## non-crystalline HfO$_{2}$ with 6.7 surface OH groups per square nanometer, reaction O-H* + HfCp(NMe2)3 → O-Hf(C5H5)(NMe2)2* + HNMe2 (HfCp(NMe2)3 = (cyclopentadienyl)tris(dimethylamido)hafnium) at a full inhibitor layer of butylamine (bound by BuNH2 + OH* → C4H10N* + H2O; 4.2 per nm²), at a gas pressure of 10 Pa, in a 1.19 nm² simulation cell
transition-state theory on optB88-vdW//r²SCAN+rVV10 results
remark: not checked against measurements; a higher saddle may lie on the way; a spectator ligand has slipped on or left its metal; a surface atom is drawn up, over an unknown barrier; from a constrained structure, not a true saddle; one patch of a glass that a learned potential made; the separated products may be too high; the true top may be higher; with estimated vibrations
log10 of the net rate per site in s⁻¹, ignoring competing reactions (150 °C): -31.6
log10 of the net rate per site in s⁻¹, ignoring competing reactions (250 °C): -26.9
log10 of the net rate per site in s⁻¹, ignoring competing reactions (350 °C): -23.8